Computed values

With r2SCAN+rVV10, we obtain for monoclinic C$_{10}$H$_{20}$O$_2$ (No. 4) a dE_g/dP of 258 meV/GPa, a calculated volumetric deformation potential of the energy gap of -2.95 eV, a calculated logarithmic volume derivative of the minimum direct bandgap of -3.07 eV and a bulk modulus −V(∂P/∂V) of 11.4 GPa.